DFT results

crystal, space group, case, theory, remark, result
silicon carbide, "F4̄3m, cubic", "N substituting for Si at an intrinsic stacking fault (ISF) on (111), charge +1", r2SCAN (VASP), not checked against measurements; uncertain by about 0.01 eV from the potential step across the fault, "segregation energy (on the site nearest the fault plane, negative if bound, from the side of the polar fault on which the guest's energy is lower) 0.141 eV; segregation energy (on the lowest site near the fault, negative if bound, from the side of the polar fault on which the guest's energy is lower) 0.002 eV"
molybdenum, "Im3̄m, cubic", "Ag solute atom at an Mo lattice site, coherent TB on (112),", RPBE on r2SCAN geometries, not checked against measurements, "segregation energy (on the site nearest the fault plane, negative if bound) -0.287 eV; segregation energy (on the lowest site near the fault, negative if bound) -0.368 eV"
metallic rhodium, "Fm3̄m, cubic", "Ca solute atom at an Rh lattice site, coherent TB on (111),", r²SCAN, not checked against measurements, "segregation energy (on the site nearest the fault plane, negative if bound) -0.087 eV; segregation energy (on the lowest site near the fault, negative if bound) -0.123 eV"
Zn_Co defect 0.9 Å beneath the Co/Si-terminated (100) surface of CoSi, -, Zn relaxes off the site, r2SCAN+rVV10 on rescaled rev-vdW-DF2 geometries, the same calculation in rev-vdW-DF2 missed its lab check on pure metals; the slab may have a lower magnetic state, "segregation energy (from the like site 4.3 Å deep, negative if this site is favored) -1.14 eV"
Ru, Fm-3m, interstitial O at the intrinsic stacking fault on (111), r2SCAN (VASP), not checked against measurements, "segregation energy (on the lowest site in the fault, negative if bound) 0.438 eV; segregation energy (on the lowest site near the fault, negative if bound) 0.171 eV"
iridium, "Fm3̄m, cubic", S substituting for Ir at an intrinsic stacking fault (ISF) on (111), RPBE on r2SCAN geometries, not checked against measurements; a lower structure may be missing, "segregation energy (on the site nearest the fault plane, negative if bound) -0.332 eV"
nickel monoaluminide, "Pm3̄m, cubic", "Hf_Al at the (112) APB, with a shift of 1/2[11-1]", PBEsol on r2SCAN geometries, not checked against measurements, "segregation energy (on the site nearest the fault plane, negative if bound) -0.320 eV; segregation energy (on the lowest site near the fault, negative if bound) -0.332 eV"
indium(III) nitride, "P6₃mc, hexagonal", "Sb substituting for N at the I2 intrinsic stacking fault on (0001), charge 0", HSE06 on r2SCAN geometries, not checked against measurements, "segregation energy (on the site nearest the fault plane, negative if bound) -0.222 eV"
AlAs, F-43m, "Sb on Al's site at the antiphase boundary on (110), after sliding sideways from the ideal structure, charge 0", HSE06 on r2SCAN geometries, not checked against measurements; the reference site may not be converged, "segregation energy (on the site nearest the fault plane, negative if bound) -1.034 eV"
titanium mononitride, "Fm3̄m, cubic", Zr_Ti at the unstable stacking fault along the 1/2[11̄0] slip path on (110), r²SCAN, not checked against measurements, "segregation energy (on the site nearest the fault plane, negative if bound) 0.035 eV; segregation energy (on the lowest site near the fault, negative if bound) -0.002 eV"
silicon, "Fd3̄m, cubic", "B substituting for Si at an intrinsic stacking fault (ISF) on (111), charge 0, with its carrier, as in a heavily doped crystal", r2SCAN (VASP), "not checked against measurements; may be wrong, to judge by measurements", "segregation energy (on the site nearest the fault plane, negative if bound) -0.006 eV; segregation energy (on the lowest site near the fault, negative if bound) -0.035 eV"
copper, "Fm3̄m, cubic", Nb substituting for Cu at an intrinsic stacking fault (ISF) on (111), RPBE on r2SCAN geometries, not checked against measurements, "segregation energy (on the site nearest the fault plane, negative if bound) 0.026 eV; segregation energy (on the lowest site near the fault, negative if bound) -0.012 eV"
aluminum nitride, "P6₃mc, hexagonal", "Ca substituting for Al at the I2 intrinsic stacking fault on (0001), charge -1", r²SCAN, not checked against measurements, "segregation energy (on the site nearest the fault plane, negative if bound, from the side of the polar fault on which the guest's energy is lower) 0.340 eV; segregation energy (on the lowest site near the fault, negative if bound, from the side of the polar fault on which the guest's energy is lower) 0.208 eV"
elemental silver, "Fm3̄m, cubic", "Sb solute atom at an Ag lattice site, coherent TB on (111),", RPBE on rescaled r2SCAN geometries (VASP), not checked against measurements, "segregation energy (on the site nearest the fault plane, negative if bound) -0.018 eV"
aluminum, "Fm3̄m, cubic", Mn substituting for Al at an intrinsic stacking fault (ISF) on (111), r²SCAN, not checked against measurements; the reference site may not be converged, "segregation energy (on the site nearest the fault plane, negative if bound) 0.016 eV; segregation energy (on the lowest site near the fault, negative if bound) -0.008 eV"
rhenium, "P6₃/mmc, hexagonal", Zr substituting for Re at the I2 intrinsic stacking fault on (0001), RPBE on r2SCAN geometries, not checked against measurements, "segregation energy (on the site nearest the fault plane, negative if bound) -0.663 eV"
substitutional O on the Ni site 0.7 Å below the Ni-terminated δ-Ni₂Si(100) surface, -, "axes b < a < c, O relaxes off the site", RPBE on rescaled rev-vdW-DF2 geometries, the same calculation in rev-vdW-DF2 missed its lab check on pure metals, "segregation energy (from the like site 3.8 Å deep, negative if this site is favored) -1.91 eV"
zinc(II) oxide, "P6₃mc, hexagonal", "silver on a zinc site at an I1-type (0001) stacking fault, charge -1", HSE06 on r2SCAN geometries, not checked against measurements, "segregation energy (on the site nearest the fault plane, negative if bound, from the side of the polar fault on which the guest's energy is lower) -0.004 eV; segregation energy (on the lowest site near the fault, negative if bound, from the side of the polar fault on which the guest's energy is lower) -0.022 eV"
gallium antimonide, "F4̄3m, cubic", "Sn solute atom at an Ga lattice site, coherent TB on (111),, a rotation twin, charge +1", PBEsol on r2SCAN geometries, not checked against measurements, "segregation energy (on the site nearest the fault plane, negative if bound, from the side of the polar fault on which the guest's energy is lower) -0.034 eV"
gallium(III) nitride, "F4̄3m, cubic", "P substituting for N at an intrinsic stacking fault (ISF) on (111), charge 0", HSE06 on r2SCAN geometries, not checked against measurements, "segregation energy (on the site nearest the fault plane, negative if bound) 0.103 eV; segregation energy (on the lowest site near the fault, negative if bound) -0.008 eV"
Ge in place of one Al atom 2.3 Å below the Al-terminated θ-CuAl2(001) surface, -, -, rev-vdW-DF2, "this method missed its lab check on pure metals; reference state: not fully relaxed; reference state: run without spin, though it may be magnetic", "segregation energy (from the like site 4.7 Å deep, negative if this site is favored) 0.03 eV"
one zinc atom incorporated on the iridium sublattice of IrSi at 0.8 Å below the silicon-terminated (011) face, -, axes b < a < c, RPBE on rescaled rev-vdW-DF2 geometries, "the same calculation in rev-vdW-DF2 missed its lab check on pure metals; reference state: a whole plane shifted sideways, so it may depend on the slab's size", "segregation energy (from the like site 3.5 Å deep, negative if this site is favored) -0.29 eV"
boron nitride, "F4̄3m, cubic", "Sc substituting for B at an intrinsic stacking fault (ISF) on (111), charge 0", r²SCAN, not checked against measurements, "segregation energy (on the site nearest the fault plane, negative if bound) -0.721 eV; change in the fault energy per 1% of sites (estimated for a dilute random solution) -28.3 mJ/m²"
gallium(III) arsenide, "F4̄3m, cubic", "As vacancy at the (111) coherent twin boundary, a rotation twin, charge +1", PBEsol on rescaled r2SCAN geometries (VASP), not checked against measurements; uncertain by about 0.005 eV from the potential step across the fault, "segregation energy (on the site nearest the fault plane, negative if bound, from the side of the polar fault on which the guest's energy is lower) -0.047 eV; segregation energy (on the lowest site near the fault, negative if bound, from the side of the polar fault on which the guest's energy is lower) -0.052 eV"